Formula  Symmetry  Theory  Remark  Formation energy [eV/atom]
NbTiN  P31m  vdW-DF-cx  doubtful: it includes the strain energy of another functional's geometry  -1.43
Y2NiCu  Amm2  HSE06 hybrid DFT  -  -0.34